[LDA on r²SCAN+rVV10 geometries] wurtzite Al0.67Sc0.33N(0001) film sandwiched between two Al(111) electrodes under short-circuit boundary conditions, 8 cation planes thick, ordered alloy with zigzag chains of the rarer cation, fcc Al strained to fit the film, abrupt single-domain model, with 1/3 N added for each outermost cation at its top interface, polarized toward the top interface (remark: not checked against measurements; an electrode reconstructed; an electrode reconstructed in the reference capacitor): ΔΦBn (top interface, vs. stoichiometric interface) = -0.24 eV
[PBEsol on r²SCAN+rVV10 geometries] (001)-oriented polar orthorhombic Hf0.5Zr0.5O2 (space group Pca2_1) between short-circuited (110)-oriented molybdenum electrodes, 8 cation planes thick, ordered alloy, bcc Mo strained to fit the film, abrupt single-domain model, polarization counted from cubic fluorite, with 1 O added for each outermost cation at its top interface, polarized toward the top interface (remark: not checked against measurements): ΔΦBn (top interface, vs. stoichiometric interface) = 0.15 eV
[TASK on r²SCAN+rVV10 geometries] (001)-oriented polar orthorhombic Hf0.5Zr0.5O2 (space group Pca2_1) between short-circuited (110)-oriented tungsten electrodes, 8 cation planes thick, ordered alloy, bcc W strained to fit the film, abrupt single-domain model, polarization counted from cubic fluorite, with 1/2 O added for each outermost cation at its top interface, polarized toward the top interface (remark: not checked against measurements): ΔΦBn (top interface, vs. stoichiometric interface) = -0.54 eV
[RPBE on r²SCAN+rVV10 geometries] (111)-oriented polar orthorhombic Hf0.5Zr0.5O2 (space group Pca2_1) between short-circuited (0001)-oriented ruthenium electrodes, 6 cation planes thick, ordered alloy, hcp Ru strained to fit the film, abrupt single-domain model, polarization counted from cubic fluorite, with La in place of all the outermost cations and 1/2 O removed for each outermost cation at its top interface, polarized toward the top interface (remark: not checked against measurements): ΔΦBn (top interface, vs. stoichiometric interface) = 0.20 eV
[RPBE on r²SCAN+rVV10 geometries] short-circuited TiN(111)/Hf0.5Zr0.5O2(001)/TiN(111) capacitor with a polar Pca2_1 film and Ti-terminated electrodes, 8 cation planes thick, ordered alloy, rock-salt TiN strained to fit the film, abrupt single-domain model, polarization counted from cubic fluorite, with 1/6 O removed for each outermost cation at its top interface, polarized toward the top interface (remark: not checked against measurements; a band edge is near the Fermi level in r2SCAN+rVV10, so carriers may spill into the film; the reference film became distorted at an interface): ΔΦBn (top interface, vs. stoichiometric interface) = -0.19 eV